According to r²SCAN+rVV10, Ag₂SbS₃ (Imm2) (remark: metallic, and in good metals electrons carry most of the heat) has a K/G of 4.15, a longitudinal sound velocity of 2.87 km s⁻¹, a transverse elastic wave velocity vt of 1.23 km s⁻¹, an average sound velocity of 1.39 km s⁻¹, a Debye temperature TD of 145 K and a minimal lattice thermal conductivity (k_min) of 0.37 W/(m K). At the DFT (r2SCAN) level, CuCrHfS₄ (copper chromium hafnium sulfide) (P2/m) shows a mean Bader effective charge QB of Cu of 0.61 e, a mean Bader effective charge QB of Cr of 1.39 e, a mean Bader effective charge QB of Hf of 2.22 e and a mean Bader effective charge QB of S of -1.06 e. At the DFT (r2SCAN) level, Mn₃Pd₂₀P₆ (manganese palladium phosphide) (Fm3̄m) shows a shear modulus of 40.9 GPa, a Young's modulus of 113 GPa, a Poisson ratio (ν) of 0.39, a ρ of 9.53 g/cm^3, a bulk modulus under hydrostatic loading of 169 GPa and a universal anisotropy factor AU of 0.10. At the r²SCAN+rVV10 level, Rb₆AuH₃Cl₂ (C2/m) shows a heat of formation of -0.9 eV per atom. At the r²SCAN+rVV10 level, Cs₂(SH)I (P2₁/m) shows an I 5p orbital occupancy per atom of 5.7 and a centroid of the occupied I 5p PDOS (E_VBM = 0) of -1.25 eV. At the DFT (r2SCAN) level, CeCuSb₂ (cerium copper antimonide) (P4/nmm) shows a Sb 5s orbital occupancy per atom of 1.6, an occupied Sb 5s band center relative to the Fermi level of -9.44 eV, a Sb 5p orbital occupancy per atom of 3.6 and an occupied Sb 5p band center relative to the Fermi level of -2.85 eV. According to DFT (r2SCAN), YNi3Ga2 (P6/mmm) has a mean Bader basin volume V_Bader of Y of 15.1 Å^3, a mean Bader basin volume V_Bader of Ni of 14.4 Å^3 and a mean Bader basin volume V_Bader of Ga of 14.9 Å^3. At the DFT (r2SCAN) level, Sr₂InF₇ (strontium indium fluoride) (P2₁/c) shows an electron m* at 6° relative to the a–b plane normal of 0.66 m_e and a me* perpendicular to that axis of 0.60 m_e. According to DFT (r2SCAN), Mn₂CoB₂ (manganese cobalt boride) (P4/mbm) has a Mn 3d orbital occupancy per atom of 5.7, an occupied Mn 3d band center relative to the Fermi level of -2.80 eV, a Co 3d orbital occupancy per atom of 7.7, an occupied Co 3d band center relative to the Fermi level of -2.71 eV, a B 2p orbital occupancy per atom of 2.8 and an occupied B 2p band center relative to the Fermi level of -4.63 eV. According to DFT (r2SCAN), Ho2(CO3)3 (I213) has a mean Bader basin volume V_Bader of Ho of 13.0 Å^3, a mean Bader basin volume V_Bader of C of 3.3 Å^3 and a mean Bader basin volume V_Bader of O of 14.9 Å^3. According to DFT (r2SCAN), LaIr₂Al₉ intermetallic (I4₁/amd) has a ρλ product along the least favorable axis of 45.0 ×10⁻¹⁶ Ω m². At the r²SCAN+rVV10 level, La5PtSe4 (I4/mmm) shows a λ at the reflectance dip of 560 nm and a dip reflectivity R_dip of 18 %.